Si2Ti [Fddd], unsupported 1.07-nm-thick nanosheet with (001) faces, made, with a the shortest axis and c the longest, 5 atomic layers, with 5.1 H atoms/nm² adsorbed in an ordered layer on the top face; DFT (r2SCAN); relaxed interlayer spacing (layers 1 and 2 from the top) 2.133 Å; relaxed interlayer spacing (layers 2 and 3 from the top) 2.137 Å; relaxed interlayer spacing (layers 3 and 4 from the top) 2.145 Å